First-principles data

r2SCAN on r2SCAN+rVV10 geometries predicts that a B atom (bonded to 3 O of the surface) of the adsorbed product of the step O-H* + (O)2BCl* → (O)3B* + HCl (earlier: BCl3 binds at O-H and loses Cl as HCl, then the grafted group loses Cl as HCl to another O-H) on amorphous SiO2 with 4.1 OH groups/nm² (0.69 nm⁻² coverage) (remark: one small patch, and a learned potential made the glass; the surface is metastable, as it has a lower form; the product may have lower forms) has a ground-state Bader charge of B of 2.35 e, a Bader atomic charge q(B) in the core-hole final state, hole charge counted of 2.02 e and an extra electrons in the adsorbate's Bader volumes with the core hole relative to the ground state (overestimate of charge transfer) of 1.33.
r²SCAN predicts that the boron-fluorine pair (B_C–F_C) in 4H-SiC (4H polytype, charge 0, on the C site with 4 Si at 1.89 Å, atom: B with 4 Si at 1.92 to 1.97 Å, part of the defect) has a ground-state Bader charge of B of -2.42 e.